Simulation summary

TiV2Sn (P42/mmc)
functional: r²SCAN
elastic constant C11: 233 GPa
elastic constant C12: 55.6 GPa
elastic constant C13: 66.6 GPa
elastic constant C33: 183 GPa
elastic constant C44: 49.5 GPa
elastic constant C66: 44.7 GPa

TlBS3 (#14)
functional: r²SCAN
elastic constant C46: -0.2 GPa

La6MoO12 (#148)
functional: r²SCAN
elastic constant C11: 203 GPa
elastic constant C12: 105 GPa
elastic constant C13: 86.6 GPa
elastic constant C33: 212 GPa
elastic constant C44: 53.8 GPa
elastic constant C14: -0.2 GPa

Sr2PtAg (#11)
functional: r²SCAN
elastic constant C46: -1.2 GPa